4H-CSi, C monovacancy complexed with a C monovacancy, 4H polytype, charge +1, spin 1/2, on the hexagonal site of C and the quasi-cubic site of C, about Cs symmetry, nucleus: C with 4 Si at 1.87 to 1.90 Å, 1.88 Å from the atom with the most spin, mean of 2 alike by PBEsol on HSE06 geometries => isotropic ¹³C hyperfine coupling constant 4.94 MHz, dipolar part of the ¹³C hyperfine interaction, (A∥ − A<sub>iso</sub>)/2 1.82 MHz, Voronoi spin population of the atom 0.018 electrons
C (space group Fd-3m), Cu on C's site, charge +1, spin 1, about C3v symmetry, nucleus: C with 3 C at 1.50 Å and 1 Cu at 1.82 Å, 1.82 Å from the atom with the most spin by DD-PBE0 on HSE06 geometries => isotropic ¹³C hyperfine coupling constant -2.77 MHz, dipolar part of the ¹³C hyperfine interaction, (A∥ − A<sub>iso</sub>)/2 -2.13 MHz, Voronoi spin population of the atom -0.028 electrons